Simulation summary

Formula & Space group & Case & Method & Result \\
\hline
CuAu-type MgIn & - & (110)-plane biaxial strain: +2% & revTPSS & electronic DOS in a window of about ±0.2 eV centered on the Fermi energy 0.405 states/eV per atom; Fermi velocity averaged over the Fermi surface 12.65 10⁵ m/s; energy difference ΔE with respect to the unstrained lattice 4.755 meV/atom; direction-averaged in-plane stress σip (positive for tension) 1.837 GPa \\
AlBN2 & P-6m2 & - & PBE+D3(BJ) & unit-cell parameter a 2.874 Å; density ρ 2.460 g/cm³; average nearest-neighbor distance 1.659 Å \\